{"formula": "AlN", "case": "Al-site vacancy complexed with a N-site vacancy (VAl–VN), charge -1, spin 1/2, about Cs symmetry, nucleus: Al with 3 N at 1.84 to 1.85 Å, with the most spin, mean of 2 alike", "xc": "HSE06", "remark": "the isotropic part lacks core polarization", "smallest-magnitude principal value of the ²⁷Al hyperfine tensor [MHz]": 91.1, "intermediate-magnitude principal value of the ²⁷Al hyperfine tensor [MHz]": 91.7, "aluminum-27 A-tensor principal value with the largest magnitude [MHz]": 141}